Simulation summary

Calculations on iron hopping between interstitial positions in ZrC (zirconium(IV) carbide) (Fm-3m) with RPBE on r2SCAN geometries yield a magnetic moment of Fe at the transition state of 1.02 μB.
With RPBE on r2SCAN geometries, we obtain for titanium-site iron (Fe_Ti) in Ti2CN (I41/amd) (alloy with ordered site occupancies) a Fe magnetic moment of 2.73 μB.
With PBEsol on r2SCAN geometries, we obtain for vanadium-site iron (Fe_V) in V2AlC (vanadium aluminium carbide) (P63/mmc) a Fe magnetic moment of 1.08 μB.
Calculations on iron diffusing by the vacancy mechanism in Ni2Si (dinickel silicide) (Pnma) (Ni-substitutional, in a pair with V_Ni, axes chosen so that c > a > b) with optB86b-vdW on r2SCAN geometries yield a magnetic moment of Fe at the transition state of 0.96 μB.